Computed values

compound & case & method & remark & passivation energy with respect to molecular Cl2 for EF at midgap of amorphous Al2O3 (exothermic < 0) [eV] & passivation reaction energy with HCl as source and 1/2 H2 as by-product, EF at mid-gap of amorphous Al2O3 (negative if exothermic) [eV] \\
\hline
oxygen vacancy with incorporated chlorine near the interface between amorphous Al2O3 and the amorphous SiO2 beneath it & at a depth of 0.6 Å in amorphous Al2O3 from interface 1 & r²SCAN & one site in one model; not checked against measurements & -2.08 & -1.12 \\